Calculated properties

BiMgO3 (R3) was studied in r2SCAN for the defects, against the other code's G0W0 band edges, where its p-type Fermi-level pinning energy relative to the G₀W₀ valence band maximum equals 0.96 eV and its n-type Fermi-level limit below the G₀W₀ conduction band edge equals 1.41 eV.